When Ti3W4C7 (space group P3m1) is calculated with r²SCAN, the bulk modulus K is 337 GPa. When NaAcCrTcO6 (space group Cm) is calculated with HSE, the ρ is 7.04 g/cc and the E_compound − E_competing phases is 56 meV/atom. When Sc23TaSe24S24 (space group P1) is calculated with r²SCAN, the formation enthalpy is -1.65 eV per atom. When a (010)-oriented surface of GeMoO5 (space group P2/c) is calculated with r2SCAN+U+rVV10, the surface energy σ is 0.35 J/m². When InPO4 (space group Imma) is calculated with HSE, the calculated band-gap energy is 5.14 eV. Experiment gives InPO4 (orthorhombic, Cmcm) a band gap of 4.5 eV. When Mn3Fe3BP2 (space group P-62m) is calculated with r²SCAN, the net spin moment is 1.61 μB per atom. We ran r²SCAN on a (110)-oriented surface of cubic BaZrO3 (remark: on (110), nearest to O) and found that its r2SCAN E_act for surface dissociation of H2 (gas-phase initial state) is 0.08 eV, its dissociation barrier of adsorbed H2 (r2SCAN) is 0.24 eV and its r2SCAN TS energy for H2 dissociation relative to the gas-phase molecule and clean surface is 0.08 eV. We ran r²SCAN on Zr4N5 (space group P21/m) and found that its formation enthalpy is -1.81 eV per atom.